Calculated properties

When Ag<sub>2</sub>In (Cmcm) is calculated with SevenNet-0 (machine-learned potential), the average volume per atom is 19.6 A^3/atom.